DFT results

When BaSrTiPbO6 (Pmm2) is calculated with SevenNet-0 (machine-learned potential) (remark: doubtful: the cell and its end members may not have kept one structure), the energy of mixing from Ba2TiPbO6 and Sr2TiPbO6 in the P4mm structure is 4.055 meV/atom.